First-principles data

A Sn-for-Si substitution (SnSi) in K₂SiAs₂ [Ibam] (1 in 10) was studied in r2SCAN, where its cell length a equals 7.016 Å, its b lattice parameter equals 13.34 Å, its lattice constant c equals 6.422 Å, its average of the 4 shortest interatomic distances from the doping site equals 2.607 Å and its change in average atomic volume equals 1.409 %. a body-centered cubic Ta(311) slab (6.4 Å film) was studied in r2SCAN, where its density of states within about 0.2 eV of the Fermi energy equals 1.174 states/eV per atom.